Simulation summary

BaCu3Ga2 (#65) was studied in r²SCAN, where its formation energy equals -0.15 eV/atom.

Within r2SCAN+rVV10, a (110)-oriented Ti2CuSb3 surface (#115) is found to have a work function of 4.71 eV.

Within ensemble Monte Carlo (on r2SCAN's valleys corrected by HSE06), Cu2MgSiSe4 (#31) is found to have a mean velocity of electrons over their first 50 nm at 100 kV/cm of 2.49 10⁷ cm/s and a drift velocity of electrons at 100 kV/cm of 0.85 10⁷ cm/s.

Ga2SnBi2 (I4/mmm) was studied in r2SCAN+rVV10, from the Fermi surface, where its mean plasma frequency equals 7.65 eV.

PdTe2 (P-3m1) was studied in derived from Eliashberg theory (on r2SCAN's linear response, with PBEsol's spin-orbit correction), where its thermodynamic critical field at 0 K equals 10 mT.

Na2HgSiTe4 (#82) was studied in HSE06, where its calculated least direct gap equals 2.16 eV.

Within r2SCAN+U, LiNiVO4 (Imma) is found to have a free path beyond which half of the heat is carried at 300 K by the Boltzmann equation in r2SCAN+U of 34.0 nm and a share of the heat-carrying phonons' scattering that is by four-phonon collisions at 300 K by the Boltzmann equation in r2SCAN+U of 6.0 %.

a (0001)-oriented TiVGeC surface (#164) was studied in r²SCAN, where its surface energy equals 2.56 J/m2.

Within r2SCAN, from the optical spectrum, inverse Heusler Fe2CoSi (F-43m) is found to have a plasma energy of the free electrons of 5.28 eV.

CdPt3O6 (#65) was studied in r²SCAN, where its magnetic moment equals 0.00 μB/atom.

Within r2SCAN, from the optical spectrum, Co2ZnSi (Fm-3m) is found to have a plasma energy of the free electrons of 4.72 eV.

Pm4HgS2 (P63/mmc) was studied in r2SCAN+rVV10, where its bulk modulus equals 66 GPa.

Within r2SCAN+rVV10, La3YSe6 (#148) is found to have a magnetic moment of 0.00 μB/atom.

a (101)-oriented CuMg2InS4 surface (#121) was studied in r2SCAN+rVV10, where its surface energy equals 0.79 J/m2.

Within phonons alone in r2SCAN, at 300 K, antiperovskite Ni3InN is found to have a mean free path of electrons at 300 K in r2SCAN, with any correction for spin-orbit coupling of 10.8 nm and a phonon-limited resistivity at 300 K of 25.55 μΩ cm.

Within Boltzmann equation in r2SCAN+rVV10, CuBe2GaTe4 (I-42m) is found to have a share of the lattice thermal conductivity that is tunnelling between modes at 300 K by the Boltzmann equation in r2SCAN of 0.32 %, a ratio of the best direction's lattice thermal conductivity to the worst's at 300 K by the Boltzmann equation in r2SCAN of 1.19, a lattice thermal conductivity in its worst direction at 300 K by the Boltzmann equation in r2SCAN of 18.94 W/(m K), a mean width of the phonons, as a share of their frequency, at 300 K by the Boltzmann equation in r2SCAN of 0.64 % and a mean lattice thermal conductivity in r2SCAN with dispersion forces at 300 K of 21.4 W/(m K).

Within HSE06, MgMo2O4 (#216) is found to have a formation energy of -1.97 eV/atom.

MoAlSi (P3212) was studied in phonons alone in r2SCAN, at 300 K, where its mean free path of electrons at 300 K in r2SCAN, with any correction for spin-orbit coupling equals 4.4 nm and its phonon-limited resistivity at 300 K in r2SCAN, with any correction for spin-orbit coupling equals 47.00 μΩ cm.

Sc2SiTe4 (#12) was studied in r2SCAN+rVV10, where its lattice thermal conductivity along a at 300 K by the Boltzmann equation in r2SCAN equals 0.98 W/(m K), its lattice thermal conductivity along b at 300 K by the Boltzmann equation in r2SCAN equals 1.47 W/(m K), its lattice thermal conductivity along c at 300 K by the Boltzmann equation in r2SCAN equals 1.08 W/(m K), its free path beyond which half of the heat is carried at 300 K by the Boltzmann equation in r2SCAN equals 9.5 nm, its mean lattice thermal conductivity with one isotope of each element at 300 K by the Boltzmann equation in r2SCAN equals 1.18 W/(m K) and its share of the heat-carrying phonons' scattering that is by four-phonon collisions at 300 K by the Boltzmann equation in r2SCAN equals 11.0 %.

ZrFe3Si2 (#191) (double counting: fixed, bands: r2scan, kelvin: 600) was studied in r2SCAN+DMFT at 600 K with a fixed double counting, where its resistivity's change with a tenth of the assumed scattering rate equals 34 % and its paramagnet's electronic thermal conductivity at 600 K by DMFT equals 18.1 W/(m K).

Within r2SCAN+rVV10, Ba2Zr7O16 (#148) is found to have a density of 5.93 g/cm³, an energy above competing phases of 36 meV/atom and a cohesive energy of 7.39 eV/atom.

V7W (#229) was studied in r²SCAN, where its formation energy equals -0.02 eV/atom.

Within r²SCAN, Nb2MoRu (#225) is found to have a volume of 16.2 Å³/atom.

HfCo3B2 (#191) was studied in r²SCAN, where its formation energy equals -0.49 eV/atom.